Computed values

Task: estimate the r2SCAN result for Ni migration by the interstitial mechanism in wurtzite ZnO [P63mc] (path: the lowest for long-range travel within one plane, charge +2) (remark: not checked against measurements).
Answer: diffusion barrier 1.15 eV

Q: What does r2SCAN give for Cd diffusing by the vacancy mechanism in Ni3Si [Pm-3m] (substitutional on the Ni site, paired with V_Ni) (remark: not checked against measurements; an upper bound; activation energies built on it missed their lab check)?
A: The migration energy for three-dimensional diffusion is 1.32 eV and the peak energy of the highest impurity–vacancy exchange step, measured from the most strongly bound impurity–vacancy pair is 0.36 eV.

Q: What does r2SCAN give for hcp-Ru STGB (11-24)[1-100] with F solute (on the Ru site under the strongest compression, 1 solute/0.65 nm²) (remark: this method missed its lab check)?
A: The energy of the segregated solute minus that of the solute on a substitutional site in bulk Ru is -0.68 eV.

Task: estimate the r2SCAN result for a pair made of N at the As position and an As vacancy (N_As–V_As) in zinc-blende GaAs (total magnetic moment 0 μB for q = +1 and 1 μB for q = 0) (remark: one charge is never the lowest (negative U); such values missed their lab check).
Answer: energy released on relaxing charge state +1 from the equilibrium geometry of charge state 0 to its own 0.45 eV, electron–phonon coupling strength (Huang–Rhys factor) in charge state +1, from the geometry of charge state 0 32, effective phonon energy ħΩ in charge state +1, along the +1/0 configuration coordinate 14 meV, energy released on relaxing charge state 0 from the equilibrium geometry of charge state +1 to its own 0.47 eV, electron–phonon coupling strength (Huang–Rhys factor) in charge state 0, from the geometry of charge state +1 34 and effective phonon energy ħΩ in charge state 0, along the +1/0 configuration coordinate 14 meV

Q: What does HSE06 give for a Ge dangling bond (backed by two Ge and one Si) with added F near the interface of SiO2 on relaxed Si0.25Ge0.75(001) (Si0.25Ge0.75 side of interface 2, d = 0.5 Å) (remark: one site in one model; the site was built around H, so may be tight; a lower structure may be missing; not checked against measurements)?
A: The energy gained by binding F, relative to interstitial F 8.6 Å into Si0.25Ge0.75, for EF at the Si0.25Ge0.75 valence-band edge is 2.15 eV, the ΔEb (positive if bound) with respect to F_i 8.6 Å deep in the Si0.25Ge0.75, EF at midgap(Si0.25Ge0.75) is 1.88 eV and the binding energy (positive if bound) relative to interstitial F 8.6 Å into the Si0.25Ge0.75, Fermi level at the CBM of Si0.25Ge0.75 is 1.05 eV.

Task: estimate the PBEsol with a finer k-mesh on r²SCAN+rVV10 geometries result for a shorted capacitor of polar (Pca21) Hf0.5Zr0.5O2 (001) between Ti-ended TiN(111) electrodes (8 cation planes thick, ordered alloy, rock-salt TiN strained to fit the film, abrupt single-domain model, polarization counted from cubic fluorite, with 1/2 H added for each outermost cation at its top interface, polarized away from the top interface) (remark: the same calculation in HSE06 missed its lab check; the film became distorted at an interface).
Answer: EC − EF at the interface that the polarisation points away from 0.86 eV, electron barrier height for polarization directed toward the interface 0.33 eV, p-type SBH (polarization away from the interface) 3.16 eV and EF − EV at the interface that the polarisation points towards 3.68 eV

Q: What does HISS give for an O vacancy in amorphous In-Mg-Zn oxide (In:Mg:Zn = 3:1:2) (mean over sites, Fermi level at the conduction band minimum, against ½O2) (remark: a learned potential made the glass; not checked against measurements; some of its traps are shallow in r2SCAN, and may ionise in a larger cell)?
A: The formation energy in charge state 0 is 3.59 eV.

Q: What does HISS + transition-state theory with r²SCAN prefactors give for oxygen vacancy in 2:1:1 amorphous In-Ga-Zn oxide (In:Ga:Zn cation ratio) (sample #1, 171 atoms) (remark: a learned potential made the glass; not checked against measurements; corrected for the glass's own relaxation)?
A: The log₁₀(D / cm² s⁻¹) in charge state +2 at 100 °C is -23.0, the log₁₀(D / cm² s⁻¹) in charge state +2 at 200 °C is -18.1 and the log₁₀(D / cm² s⁻¹) in charge state +2 at 300 °C is -15.0.

Task: estimate the RPBE//rev-vdW-DF2 result for the reaction NiCp(NO)* → Ni(NO)* + (Cp)* on Si-terminated NiSi2(111) precovered with 2.6 N(CH3)2 per nm² (1.15 nm² cell) (remark: the reactant is unbound in this method, so this means little).
Answer: activation energy from the adsorbed reactant 0.49 eV

Q: What does r2SCAN give for SiC [F-43m] (sheared along [1-10] on (110), cell otherwise free to relax)?
A: The frequency of the softest non-translational phonon mode in a small supercell under 45.5% shear strain (negative values denote imaginary modes) is 4.15 THz.

Task: estimate the transition-state theory on r²SCAN+rVV10 result for one triplet O2 molecule in ZrSiO4 glass (at one cell's bottleneck, in a ring of 2 Zr, 3 Si and 5 O atoms, centred 1.89 Å from the nearest atom of the undisturbed glass, closest contact O to O 2.21 Å) (remark: not checked against measurements; a learned potential made the glass; the search can miss sites where the gas takes an electron or reacts; uncertain by an order of magnitude or more; a real film may be far more permeable).
Answer: log_10 of the 25 °C dilute-gas permeability through that cell, expressed in mol s⁻¹ m⁻¹ Pa⁻¹ -51.2, log_10 of the 200 °C dilute-gas permeability through that cell, expressed in mol s⁻¹ m⁻¹ Pa⁻¹ -38.1, log_10 of the 400 °C dilute-gas permeability through that cell, expressed in mol s⁻¹ m⁻¹ Pa⁻¹ -31.4 and log_10 of the 900 °C dilute-gas permeability through that cell, expressed in mol s⁻¹ m⁻¹ Pa⁻¹ -24.5

Task: estimate the transition-state theory on HSE06-D3(BJ)//r²SCAN+rVV10 result for the etch step (*O)2SiF2 + HF(g) + NH3(g) → (*O)SiF3 + *OH + NH3(g) (HF breaking the Si-O back bond, with NH3 as the proton's relay; once the site has reacted with 1 HF) on low quartz SiO2(10-10) with 7.6 vicinal silanols per square nanometre (computational cell spanning 1.31 nm² in the surface plane) (remark: r2SCAN+rVV10 missed its lab check on barriers; a lower path may exist; a proton is already shared or passed in the adsorbed state; the products lie above the transition state).
Answer: log10(k/s⁻¹) for barrier crossing from the adsorbed state at 25 °C -5.9, log10(k/s⁻¹) for barrier crossing from the adsorbed state at 250 °C 2.3 and log10(k/s⁻¹) for barrier crossing from the adsorbed state at 600 °C 6.7

Q: What does r2SCAN give for Cu2Al3 [P-3m1] (remark: not checked against measurements)?
A: The bulk ballistic G/A along [2-1-10] (T = 300 K) is 0.547 ×10¹⁵ S/m².

Task: estimate the r2SCAN result for Zr diffusing by the vacancy mechanism in RuTi [Pm-3m] (at a Ti lattice site with a paired Ti vacancy, rich limits bounded by the pure elements or by spontaneously forming vacancies, no competing compounds included) (remark: this method missed its lab check; an upper bound; diffusion in real samples may be far faster).
Answer: Q with thermal equilibrium vacancies (Ru-rich limit) 4.62 eV and Q with thermal equilibrium vacancies (Ti-rich limit) 6.31 eV

Task: estimate the TASK result for a regular Si-Si bond with added H and F near the interface of Si4O5N2 on Si(001) (1.0 Å deep in Si, measured from interface 1) (remark: one site in one model; a metastable level in HSE06; its rebonding leaves an atom further out short of a bond; the defect moves or rebonds away from this site; the same calculation in HSE06 missed its lab check).
Answer: E(+2/+1) − EV, with EV of Si 0.39 eV

Task: estimate the r²SCAN+rVV10 result for one adsorbed Al atom at a B-type step (triangular microfacet) of Al(111) with an alternating Al–Zn step edge (remark: the adatom is metastable, as it's lower once it enters or rearranges the surface; the added element's arrangement is assumed).
Answer: nearest-neighbour distance to Zn at the foot of the step 2.67 angstrom and magnitude of the Hirshfeld spin moment at the step's foot 0.00 μ_B

Q: What does LAK on r²SCAN geometries give for a Zn atom (neighbours O at 1.92, 1.95 and 1.99 Å; H at 1.62 Å; nearest metal Zn at 2.92 Å; 1.62 Å from the defect) at an O vacancy holding two H (charge 0; as two H on metals; the missing O was bonded to 3 In and 1 Zn; nearest metals Zn at 1.9 Å, In at 2.1 Å, In at 2.2 Å, In at 2.8 Å and In at 3.0 Å) in a-In-Zn-O (cation ratio In:Zn = 1:1) (remark: such values missed their lab check; a learned potential made the glass)?
A: The ⁶⁷Zn quadrupolar coupling constant C_Q is -20.6 MHz and the asymmetry ηQ of the quadrupole coupling tensor is 0.49.

Task: estimate the r²SCAN+rVV10 result for the band of the O-H stretch of hydrogen-bonded OH bonded to two Hf (the 2nd highest in wavenumber of 3 such; one mode per cell) at the reacting site after the step O-H* + TaCl5 → O-TaCl4* + HCl on hydroxylated (-111)-oriented monoclinic HfO2 surface with 2.3 × 10¹⁴ terminal and 2.3 × 10¹⁴ bridging OH per cm² (cell covering 1.3 square nanometres) (remark: the product may have lower forms).
Answer: bond length averaged over the stretching bonds 0.986 angstrom, axial component of the bond's Cartesian interatomic force constant 38.2 eV/Å² and H-bond contact distance between H and O 1.83 angstrom

Q: What does rev-vdW-DF2//r²SCAN+rVV10 give for the reaction SnH4(g) + H* → SnH3* + H2(g) (exchange with a surface group; the molecule's Sn atom gives one of its own H atoms to the leaving group, and takes the surface's) at a surface Si atom on H/Si(111) (calculated in a cell of 1.15 square nanometers) (remark: not checked against measurements)?
A: The energy of adsorption of the unreacted species (exothermic taken as negative) is -0.17 eV, the final-state energy with the by-product desorbed, referenced to the isolated reactants is -0.55 eV, the ΔE_rxn from separated reactants to products still adsorbed on the surface is -0.55 eV and the E_des of the gas-phase product is 0.00 eV.

Task: estimate the dielectric-dependent range-separated hybrid r²SCAN result for adsorbed Pt atom (Pt_ad) on free-standing monolayer 1T-HfSe2 (remark: such values missed their lab check).
Answer: transition level ε(0/−1) measured from the VBM 1.69 eV, transition level ε(0/−1) measured down from the CBM 0.36 eV and defect level ε(0/-1) with respect to the vacuum level -4.80 eV

Q: What does rev-vdW-DF2 on r²SCAN+rVV10 geometries give for a free-standing graphene sheet with a six-atom vacancy (one ring), O substituted at its 6 edge sites and one NO molecule on top (remark: r2SCAN+rVV10 missed its lab check on the few such cases measured; partly strain, at r2SCAN+rVV10's lattice constant)?
A: The transition-state energy ETS for crossing the membrane, relative to the free gas is 0.024 eV and the barrier to pass through the sheet from its deepest physisorption well is 0.217 eV.

Task: estimate the HSE06 (relaxed in HSE06) + transition-state theory with r²SCAN prefactors result for interstitial H in amorphous In-Ga-Sn oxide (In:Ga:Sn = 4:1:1) (155-atom sample no. 5) (remark: a learned potential made the glass; the activation energy is too high, to judge by measurements on In-Ga-Zn oxides).
Answer: log₁₀(D / cm² s⁻¹) in charge state +1 at 100 °C -20.3, log₁₀(D / cm² s⁻¹) in charge state +1 at 200 °C -16.3, log₁₀(D / cm² s⁻¹) in charge state +1 at 300 °C -13.6 and log₁₀(D / cm² s⁻¹) in charge state +1 at 400 °C -11.7

Task: estimate the LAK on r²SCAN geometries result for an O atom (bonded to 1 In and 2 Ga; 2.78 Å from the defect) at interstitial H (charge +1; as a hydroxyl; nearest metals Ga at 2.3 Å, Ga at 2.6 Å, In at 2.7 Å, Ga at 2.8 Å and In at 3.0 Å) in a-InGaZnO (In:Ga:Zn = 1:2:1) (remark: such values missed their lab check; a learned potential made the glass).
Answer: oxygen-17 quadrupolar coupling C_Q 3.96 MHz

Task: estimate the HSE06 on r²SCAN geometries result for R3m-phase InGaZnO4 doped on the Zn site at Lu/(Lu + Zn) = 11.1 at.% (1.4×10²¹ Lu atoms/cm³) (Ga and Zn on separate crystal planes, periodically arranged neutral dopants, cell fixed to the undoped r2SCAN one, spin-orbit interaction omitted) (remark: not checked against measurements).
Answer: relative band velocity at EF (doped/undoped, with the dopant-array band-folding correction) 1.02, unfolded spectral weight at the Fermi wave vector kF 99 %, Lu contribution to the band at the Fermi level 1.0 % and replaced-atom character of the undoped band at the Fermi surface 0.9 %

Q: What does harmonic transition-state theory on r²SCAN+rVV10//rev-vdW-DF2 give for the reaction Ti(cyclo[CCHCHCHCH])Cl3* → TiCl3* + cyclo[CCHCHCHCH]* on Si/Ti-terminated C54-TiSi2(131) (axes a < b < c) (remark: the same calculation in rev-vdW-DF2 missed its lab check on barriers; the saddle has no imaginary mode on a rigid slab; close to its periodic image, so may depend on the cell's size; the barrier may be too low, as DFT didn't follow the whole path; the saddle is mainly another motion than the bond's breaking)?
A: The log10 of the backward rate constant in site⁻¹ s⁻¹ at 300 °C and unit coverages is -11.2.

Task: estimate the HSE06 result for Re at the Al position (Re_Al) in wurtzite AlN [P63mc] (net magnetization 1 μB (q = -1), 0 μB (q = -2), metastable geometry for q = -1).
Answer: configuration coordinate displacement ΔQ for the -1/-2 transition 2.86 amu^½ Å and maximum displacement of any atom between the q = -1 and q = -2 geometries 0.18 angstrom

Task: estimate the r²SCAN+rVV10 result for a freestanding rutile-type TiO2 (P42/mnm) nanosheet with (001) faces and a thickness of 10 cation layers (2×2 (84 Å²), 2×[O ⟶ 2 Cl] on each face) (remark: not checked against measurements).
Answer: mean cation–chlorine bond length for 1-fold coordinated surface chlorine 2.26 angstrom, mean q_Bader of surface Cl bound to 1 cation -0.59 e, avg. bond length of surface O (CN = 2) 1.82 angstrom and mean Bader charge of 2-coordinate oxygen at the surface -1.06 e

Q: What does HISS give for a Si dangling bond (backed by three Si, a model of the Pb1 centre) near the interface of SiO2 layer on Si(001) (model no. 2) (1.1 Å into the Si from interface 2, total charge +1, reaction: Si-H → H in one of that atom's back bonds) (remark: one path at one site in one model; the same calculation in HSE06 missed its lab check)?
A: The reverse activation energy is 0.48 eV.

Task: estimate the r2SCAN result for a Zn atom (neighbours O at 1.87 and 1.88 Å; nearest metal Zn at 2.59 Å; 2.51 Å from the defect) at an O vacancy holding one H (charge 0; as H on metal; the missing O was bonded to 1 Ga and 3 Zn; nearest metals Ga at 2.0 Å, Zn at 2.0 Å, Zn at 2.5 Å, Zn at 2.5 Å and Zn at 2.8 Å) in a-Ga-Zn-O (cation ratio Ga:Zn = 1:2) (remark: not checked against measurements; a learned potential made the glass; the isotropic part lacks core polarization; this form is never the stable one in HSE06).
Answer: isotropic value of the ⁶⁷Zn hyperfine A tensor 312 MHz, ⁶⁷Zn hyperfine principal value (smallest in magnitude) 299 MHz, zinc-67 principal hyperfine parameter A of intermediate magnitude 306 MHz and principal value of A(⁶⁷Zn) with the largest magnitude 332 MHz

Q: What does r2SCAN give for a pair made of Ge at the Y position and H in an interstitial position (Ge_Y–H_i) in cubic Y2O3 (charge +2, C1 symmetry, local vibrational mode: the highest of 3 found about its light atoms, mainly a stretch of O-H) (remark: rough, as the stretch pulls hard on its neighbours)?
A: The mode frequency (harmonic) is 3306 cm^-1, the harmonic frequency with the defect's H replaced by D is 2406 cm^-1 and the harmonic vibrational frequency with ¹⁸O substituted for ¹⁶O at an O site 0.99 Å from the defect H atom is 3295 cm^-1.

Task: estimate the r2SCAN result for interstitial H paired with Ru substituting for Mo in Mo [Im-3m] (separated by 4.76 Å, 1 host atom adjacent to both, 4 Mo around H, 108-site supercell).
Answer: change in relaxation volume upon pair formation 0.0 Å³, maximum displacement d_max of the host atoms 0.12 angstrom, Ru Bader charge -0.83 e, closest Ru-Mo contact 2.74 angstrom, Ru off-site displacement 0.01 angstrom and H Bader charge -0.53 e

Task: estimate the collision-limit rate theory on CCSD(T)//ωB97X-D3(BJ) result for the gas-phase protolysis GaF3 + CH3CH(CH3)OH → Ga(CH3CH(CH3)O)F2 + HF (remark: the same calculation in ωB97M-V missed its lab check on rates; no saddle was found, and the real rate may be far lower; the pair may be trapped as a complex).
Answer: base-10 logarithm of an upper limit to the limiting high-pressure rate constant k∞ in cm³ molecule⁻¹ s⁻¹ at 100 °C -11.6, base-10 logarithm of an upper limit to the limiting high-pressure rate constant k∞ in cm³ molecule⁻¹ s⁻¹ at 200 °C -11.4, base-10 logarithm of an upper limit to the limiting high-pressure rate constant k∞ in cm³ molecule⁻¹ s⁻¹ at 300 °C -11.3 and base-10 logarithm of an upper limit to the limiting high-pressure rate constant k∞ in cm³ molecule⁻¹ s⁻¹ at 400 °C -11.2